Computed values

* LiAlGe$_{2}$As$_{4}$ (I-4): r2SCAN+rVV10 formation energy -0.3 eV/atom
* MoSiN$_{4}$ (R3m): r²SCAN formation energy -0.4 eV/atom
* Y$_{8}$CP$_{6}$ (Fm-3m): r²SCAN formation energy -1.6 eV/atom
* Cu$_{3}$RuO$_{6}$ (R-3): r²SCAN formation energy -0.8 eV/atom